Calculated properties

* ordered Ta0.75Nb0.25Mo [P4/mmm, No. 123], vanadium incorporated on the niobium sublattice, 1 out of 4: DFT-PBEsol density of states within about 0.4 eV of the Fermi level 0.695 states/eV per atom